Computed values

[DFT (PBEsol)] ordered CuIn0.5Ga0.5O2 (Pnnm, no. 58): lowest optical phonon at the zone centre (negative if imaginary) = 42.69 cm⁻¹
[HSE06 hybrid DFT] Mn2Fe2PdNi (P2/m): lowest optical phonon at the zone centre (negative if imaginary) = 77.21 cm⁻¹
[Stillinger-Weber (force field)] ordered Hg0.25Zn0.75S0.25Te0.75 (P3m1, no. 156), +2.4% biaxial strain in the (10-10) plane, other dimensions held: lowest optical phonon at the zone centre (negative if imaginary) = 36.75 cm⁻¹
[PET-MAD-S 1.6 (machine-learned potential)] ordered BaZn2AlSi0.5Ge0.5 (Amm2, no. 38), -1.5% uniaxial strain along [001]: lowest optical phonon at the zone centre (negative if imaginary) = 38.19 cm⁻¹